Simulation summary

| Crystal | Space group | System | Method | Result | experimental value |
|---|---|---|---|---|---|
| Zr2Co2PSb | R3m | - | PBE | unit cell dimension a 4.170 angstrom; lattice constant c 20.56 angstrom | - |
| In2AlAs3 | I-4m2 | P substituting for As (next to 2 Al and 2 In), 1 in 15 | r2SCAN | unit cell dimension a 4.199 angstrom; lattice constant c 17.87 angstrom; mean dopant-site bond length (CN = 4) 2.492 angstrom; volume change per atom -0.707 % | - |
| NiAs2 | Fm-3m | - | PBE | unit cell dimension a 5.866 angstrom; ρ_calc 6.864 g/cc; mean nearest-neighbor separation 2.540 angstrom; minimum atomic pair distance r_min 2.540 angstrom | NiAs2 (rammelsbergite, Pnnm): density = 7.1 g/cm³ (specific gravity) |
| ordered Cd₀.₅Zn₀.₅O | P3m1 | Mg dopant on a Zn site (MgZn), 25% Mg-doped | r2SCAN | unit cell dimension a 3.390 angstrom; lattice constant c 5.648 angstrom; mean dopant-site bond length (CN = 4) 2.008 angstrom; volume change per atom -0.004 % | - |